| crystal | system | method | remark | result |
|---|---|---|---|---|
| O vacancy with added N near the amorphous Al$_{2}$O$_{3}$/amorphous InGa$_{3}$Zn$_{2}$O$_{8}$ interface | distance from interface 2 into the amorphous Al$_{2}$O$_{3}$: 0.4 Å | HISS | one site in one model; includes a wider rearrangement of the stack; the same calculation in HSE06 missed its lab check | transition level above valence band of amorphous InGa3Zn2O8 (+3/+2) 2.53 eV; transition level above valence band of amorphous InGa3Zn2O8 (+2/+1) 2.64 eV; transition level above valence band of amorphous InGa3Zn2O8 (+1/-1) 3.26 eV |
| O vacancy in the vicinity of the a-InGa$_{3}$Zn$_{2}$O$_{8}$/a-HfO$_{2}$ interface | layer: amorphous HfO$_{2}$, distance from interface 2: 3.0 Å, bonded atoms: 3 Hf | HISS | one site in one model; one charge is only metastable; not converged with the cell's size; a lower structure may be missing; the same calculation in HSE06 missed its lab check | transition level above valence band of amorphous InGa3Zn2O8 (+2/+1) 4.77 eV; transition level above valence band of amorphous InGa3Zn2O8 (+2/0) 4.60 eV |